Simulation summary

Task: estimate the rev-vdW-DF2//r2SCAN+rVV10 result for the reaction 1/2 S2(g) → S(surface) on initially bare Ru(10-10), after adsorbing 6.5 S per nm² (0.92 nm² cell) (remark: r2SCAN+rVV10 missed its lab check; r2SCAN+rVV10's magnetism here may be an artefact).
Answer: ΔEr averaged over coverage from 0 to this value -3.39 eV and ΔEr averaged over the coverage interval starting at 4.4 nm⁻² and ending at this coverage -3.02 eV

Task: estimate the HSE06//r2SCAN+rVV10 result for the reaction H(surface) + 1/2 Br2(g) → Br(surface) + 1/2 H2(g) on Ge(110) with top-site H termination (one H per top Ge atom) and 4.4 Br per nm² substituted for H (1.36 nm² cell) (remark: r2SCAN+rVV10 missed its lab check on metals).
Answer: ΔEr averaged over coverage from 0 to this value -1.14 eV

Task: estimate the r2SCAN+rVV10 result for the reaction HBr(g) → HBr(surface, split or whole) on initially adsorbate-free 4H-SiC(11-20) bearing 7.5 adsorbed HBr per nm² (1.07 nm² cell) (remark: this method missed its lab check on metals).
Answer: ΔEr averaged over coverage from 0 to this value -3.35 eV and ΔEr averaged over the coverage interval starting at 3.7 nm⁻² and ending at this coverage -3.14 eV

Task: estimate the rev-vdW-DF2//r2SCAN+rVV10 result for the reaction N(g) → N(surface) on Si(100)-p(2×2) + 6.8 N/nm², adsorbed on the bare buckled-dimer surface (1.18 nm² cell) (remark: r2SCAN+rVV10 missed its lab check on metals; a rebuilt layer, which a real surface needn't reach).
Answer: ΔEr averaged over coverage from 0 to this value -6.38 eV

Task: estimate the HSE06//r2SCAN+rVV10 result for the reaction HCl(g) → Cl(surface) + 1/2 H2(g) on Cl/GaN(10-10) with 6.1 Cl atoms nm⁻² adsorbed on the originally clean surface (0.99 nm² cell) (remark: not checked against measurements; a rebuilt layer, which a real surface needn't reach).
Answer: ΔEr averaged over coverage from 0 to this value -0.39 eV